Calculated properties

Compound & Space group & Theory & Remark & Result \\
\hline
Yb$_{3}$Rh$_{2}$H$_{12}$ & P$\bar{3}$m1 & DFT-r2SCAN & - & calculated E$_{g}$ 0.07 eV \\
Fe3Pt & Fm-3m & DFT-r2SCAN & metallic, and in good metals electrons carry most of the heat & K/μ 2.54; longitudinal wave velocity 5.11 km/s; speed of sound (transverse waves) 2.60 km/s; average sound velocity 2.91 km/s; Debye temperature (Θ$_{D}$) 368 K; glass limit of κ$_{lat}$ 1.0 W m⁻¹ K⁻¹ \\